{"compound": "HfTiSSe3", "space_group": "P3m1", "system": "neutral vacancy on the S sublattice (VS), 24-atom cell, chemical potentials of the pure elements", "method": "optB88-vdW", "remark": "doubtful: it includes the strain energy of another functional's geometry", "formation energy [eV]": 4.28}
{"compound": "Ga2Al4As3Sb3", "space_group": "Cm", "method": "r²SCAN", "lattice constant a [Å]": 18.18, "lattice constant b [Å]": 4.191, "lattice constant c [Å]": 8.395, "β of the conventional cell [°]": 103.3}
{"compound": "B3Al2As5(100) surface", "space_group": "C2", "system": "film 12.4 angstroms in thickness", "method": "HSE06@PBE", "ionization potential [eV]": 4.90}
{"compound": "HfTiNbN3(010) surface", "space_group": "Imm2", "system": "film 4.4 angstroms in thickness", "method": "GGA-PBE", "remark": "doubtful: it includes the strain energy of another functional's geometry", "surface energy [J/m2]": 1.34}
{"compound": "alpha-tin monoxide", "space_group": "P4/nmm", "system": "ultrathin sheet, 3 monolayers", "method": "PBE+D3(BJ)", "cleavage energy [J/m2]": 0.58}
{"compound": "delafossite silver indium oxide(11-20) surface", "space_group": "R-3m", "system": "film 4.9 angstroms in thickness", "method": "optB88-vdW", "electron affinity [eV]": 4.61}
{"compound": "Th2N2Se", "space_group": "I4/mmm", "system": "Br substituting for Se, 1 in 5", "method": "SevenNet-0 (machine-learned potential)", "substitution energy [eV]": -0.79}
{"compound": "CsLuS2(11-20) surface", "space_group": "P6_3/mmc", "system": "film 5.9 angstroms in thickness", "method": "GGA-PBEsol", "ionization potential [eV]": 3.84}
{"compound": "Sn2STe(11-20) surface", "space_group": "R-3m", "system": "film 8.5 angstroms in thickness", "method": "PW91", "remark": "doubtful: it includes the strain energy of another functional's geometry", "surface energy [J/m2]": 0.15}
{"compound": "Ti2CSi", "space_group": "Pmn2_1", "method": "GGA-PBE", "lattice constant a [Å]": 2.982, "lattice constant b [Å]": 6.823, "lattice constant c [Å]": 4.865, "density [g/cm³]": 4.559, "mean distance to the nearest neighbour [Å]": 2.186, "shortest distance between two atoms [Å]": 2.175}
{"compound": "PbTi3(0001) surface", "space_group": "P6_3/mmc", "system": "film 7.0 angstroms in thickness", "method": "GGA-PBE", "density of states within about 0.2 eV of the Fermi level [states/eV per atom]": 1.981}
{"compound": "GaAl4Sb5(11-20) surface", "space_group": "R3m", "system": "film 4.3 angstroms in thickness", "method": "MACE-MPA-0+D3(BJ) (machine-learned potential)", "surface energy [J/m2]": 0.65}
{"compound": "SnBiSbTe4", "space_group": "R3m", "system": "ultrathin sheet, 1-layer", "method": "rev-vdW-DF2", "ionization potential [eV]": 5.17}
{"compound": "CdBiO2Br(010) surface", "space_group": "P2_1/m", "system": "film 8.4 angstroms in thickness", "method": "GGA-PBE", "remark": "doubtful: it includes the strain energy of another functional's geometry", "surface energy [J/m2]": 0.51}
{"compound": "YTaO4", "space_group": "P21/c", "system": "(010) surface, 9.9 Å film", "method": "RPBE", "remark": "doubtful: it includes the strain energy of another functional's geometry", "surface energy [J/m2]": 0.64}
{"compound": "SnGeSe4", "system": "ultrathin sheet", "method": "GGA-PBE", "electron affinity [eV]": 5.55}